diffusion of the pair of substitutional Mg and a vacancy on Si sites along the (011) twin boundary in C54 TiSi2, with a the shortest axis and c the longest by RPBE (remark: not checked against measurements) -> migration barrier (along [100]) 1.56 eV, migration barrier (along [01-1]) 1.53 eV, migration barrier in the easiest direction minus the bulk's 0.52 eV, migration barrier in the easiest direction minus the bulk's, plus the segregation energy -0.20 eV
Ta4N5 (space group #87), migration of the Pt interstitial by PBEsol on r2SCAN geometries (remark: not checked against measurements) -> migration barrier (along [001]) 4.65 eV, upper bound on the migration barrier (in all three dimensions) 4.65 eV, solution energy at the highest saddle (against bulk Pt) 9.11 eV
TaN (tantalum nitride) (space group #189), vacancy-mediated K diffusion, replacing tantalum, with a tantalum-site vacancy as its partner by PBEsol on r2SCAN geometries (remark: not checked against measurements; activation energies built on it missed their lab check) -> migration barrier (within the (001) plane) 5.57 eV, upper bound on the migration barrier (in all three dimensions) 6.81 eV, top of the highest hop in which the guest moves (above the lowest guest-vacancy pair) 2.10 eV
Zr (zirconium) (space group #194), vacancy-mediated Re diffusion, replacing zirconium, with a zirconium-site vacancy as its partner by RPBE on r2SCAN geometries (remark: not checked against measurements) -> migration barrier (within the (001) plane) 1.02 eV, upper bound on the migration barrier (in all three dimensions) 1.17 eV, top of the highest hop in which the guest moves (above the lowest guest-vacancy pair) 1.02 eV, solute-vacancy binding energy (positive if they attract) 0.29 eV
diffusion of the N self-interstitial along the Σ11 (113)[1-10] symmetric tilt grain boundary in rock-salt TiN by PBEsol (remark: not checked against measurements) -> migration barrier (along [1-10]) 0.85 eV, migration barrier (along [33-2]) 2.62 eV, migration barrier in the easiest direction minus the bulk's 0.09 eV, migration barrier in the easiest direction minus the bulk's, plus the segregation energy -4.69 eV
diffusion of the interstitial N in bulk fluorite NiSi2 by r²SCAN (remark: not checked against measurements) -> migration barrier 0.41 eV
Ru2Al3 (space group I4/mmm), Pd migration by the vacancy mechanism, starting from Pd on Al's site and a vacancy of Al, whose lowest pair has Pd moved to Ru's site by optB86b-vdW on r2SCAN geometries (remark: not checked against measurements; an upper bound; activation energies built on it missed their lab check) -> migration barrier (within the (001) plane) 1.23 eV, upper bound on the migration barrier (in all three dimensions) 2.75 eV, top of the highest hop in which the guest moves (above the lowest guest-vacancy pair) 0.42 eV
IrSi (iridium monosilicide) (space group #62), migration of the Fe interstitial, lattice constants ordered as b < a < c by optB86b-vdW on r2SCAN geometries (remark: not checked against measurements) -> migration barrier (along [010]) 2.27 eV, migration barrier (within the (100) plane) 2.34 eV, migration barrier (in all three dimensions) 2.34 eV, solution energy at the highest saddle (against bulk Fe) 3.30 eV
Ta4N3 (space group #139), migration of the Pt interstitial, vacancy-ordered rock-salt structure by PBEsol on r2SCAN geometries (remark: not checked against measurements; a lower path may be missing) -> migration barrier (within the (001) plane) 4.30 eV, upper bound on the migration barrier (in all three dimensions) 4.71 eV, solution energy at the highest saddle (against bulk Pt) 8.85 eV
diffusion of the pair of substitutional Sn and a vacancy on Cu sites in bulk θ-CuAl2 by RPBE (remark: not checked against measurements; the defect's lowest form includes an antisite, and might come apart; a path might leave an antisite behind) -> migration barrier 1.18 eV
RuAl (ruthenium aluminide) (space group #221), vacancy-mediated vanadium diffusion, initial configuration V on Ru site plus V(Ru), ground-state pair has V shifted to the Al site by optB86b-vdW on r2SCAN geometries (remark: not checked against measurements; an upper bound; activation energies built on it missed their lab check) -> migration barrier (in all three dimensions) 2.08 eV, top of the highest hop in which the guest moves (above the lowest guest-vacancy pair) 1.80 eV
sphalerite (zinc sulfide), Ti–vacancy pair moving on the Zn sublattice, path: the lowest for long-range travel, charge 0 by HSE06 (remark: not checked against measurements) -> migration barrier 1.20 eV
rutile germanium dioxide, migration of the vanadium interstitial, path: the lowest for long-range travel along one line, charge +2 by r²SCAN (remark: not checked against measurements) -> migration barrier 1.37 eV, migration volume (positive if pressure raises the barrier) 2.2 Å³
Al (aluminum) (space group #225), vacancy-mediated Ag diffusion, replacing aluminum, with an aluminum-site vacancy as its partner by PBEsol on r2SCAN geometries (remark: not checked against measurements) -> migration barrier (in all three dimensions) 0.59 eV, top of the highest hop in which the guest moves (above the lowest guest-vacancy pair) 0.53 eV, solute-vacancy binding energy (positive if they attract) 0.04 eV
GaP (gallium phosphide), Sc–vacancy pair moving on the Ga sublattice, path: the lowest for long-range travel, charge -3 by r²SCAN (remark: not checked against measurements) -> migration barrier 2.13 eV
diffusion of the pair of substitutional Ru and a vacancy on Ni sites along the Σ5 (310)[001] symmetric tilt grain boundary in CsCl-type NiAl by PBEsol (remark: not checked against measurements; a lower path may exist) -> migration barrier (along [001]) 2.54 eV, migration barrier (along [1-30]) 4.35 eV, migration barrier in the easiest direction minus the bulk's -0.86 eV, migration barrier in the easiest direction minus the bulk's, plus the segregation energy -1.21 eV
diffusion of the pair of substitutional Cu and a vacancy on Rh sites along the Σ5 (310)[001] symmetric tilt grain boundary in CsCl-type RhAl by r²SCAN (remark: not checked against measurements) -> migration barrier (along [001]) 2.13 eV, migration barrier (along [1-30]) 4.63 eV, migration barrier in the easiest direction minus the bulk's -1.41 eV, migration barrier in the easiest direction minus the bulk's, plus the segregation energy -2.77 eV
TaC (tantalum carbide) (space group #225), vacancy-mediated Hf diffusion, replacing tantalum, with a tantalum-site vacancy as its partner by RPBE on r2SCAN geometries (remark: not checked against measurements; activation energies built on it missed their lab check) -> migration barrier (in all three dimensions) 5.34 eV, top of the highest hop in which the guest moves (above the lowest guest-vacancy pair) 5.34 eV
Nb4N3 (space group #139), vacancy-mediated Ga diffusion, replacing niobium, with a niobium-site vacancy as its partner by optB86b-vdW on r2SCAN geometries (remark: not checked against measurements; activation energies built on it missed their lab check) -> migration barrier (within the (001) plane) 3.56 eV, upper bound on the migration barrier (in all three dimensions) 3.96 eV, top of the highest hop in which the guest moves (above the lowest guest-vacancy pair) 1.59 eV
V2AlC (space group P63/mmc), Ge migration by the vacancy mechanism, on Al's site, paired with a vacancy of Al by PBEsol on r2SCAN geometries (remark: not checked against measurements; activation energies built on it missed their lab check) -> migration barrier (within the (001) plane) 0.85 eV, top of the highest hop in which the guest moves (above the lowest guest-vacancy pair) 0.61 eV
Ti3SiC2 (titanium silicon carbide) (space group #194), migration of the Mg interstitial by optB86b-vdW on r2SCAN geometries (remark: not checked against measurements; a lower, disordered structure isn't counted) -> migration barrier (within the (001) plane) 0.10 eV, solution energy at the highest saddle (against bulk Mg) 2.77 eV
VN (vanadium nitride) (space group #187), migration of the Ta interstitial by r²SCAN (remark: not checked against measurements; a lower path may be missing) -> migration barrier (within the (001) plane) 3.45 eV, solution energy at the highest saddle (against bulk Ta) 13.19 eV
ZrB2 (zirconium diboride) (space group #191), migration of the Mn interstitial by optB86b-vdW on r2SCAN geometries (remark: not checked against measurements) -> migration barrier (within the (001) plane) 1.14 eV, migration barrier (in all three dimensions) 1.49 eV, energy of the true interstitial above the lowest form, where it takes a host atom's site 0.53 eV, migration barrier as a true interstitial, never resting on a host atom's site 0.61 eV
IrAl (space group #221), vacancy-mediated Bi diffusion, replacing iridium, with an iridium-site vacancy as its partner by r²SCAN (remark: not checked against measurements; the ideal crystal is unstable in this method; an upper bound; activation energies built on it missed their lab check) -> migration barrier (in all three dimensions) 4.23 eV, top of the highest hop in which the guest moves (above the lowest guest-vacancy pair) 1.42 eV